r²SCAN+rVV10 run on Ga2BeTe2 in I-4m2 finished: net moment = 0.00 μB/atom